{"formula": "BaAg2TiSe3S", "sg": "P1", "xc": "r2SCAN and r2SCAN+rVV10", "static dielectric constant": 14.3}